Computed values

| formula | case | functional | remark | shortest bond from adsorbate W to surface Si [Å] | shortest bond from adsorbate W to surface W [Å] |
|---|---|---|---|---|---|
| atomic W adsorbed on Si-terminated tetragonal WSi2(112) precovered with 4.8 CH per nm² | supercell area of 1.24 nm² | rev-vdW-DF2 | the layer rearranges into a higher form than its reference, and a lower one may exist | 2.47 | 3.07 |